Computed values

| formula | symmetry | case | method | average distance between the defect B atom and 4 neighboring O atoms [angstrom] | net spin magnetic moment [Bohr magnetons] |
|---|---|---|---|---|---|
| alpha-quartz SiO2 | P3221 | B on Si's site, charge -1, C2 symmetry | r2SCAN meta-GGA | 1.472 | 0 |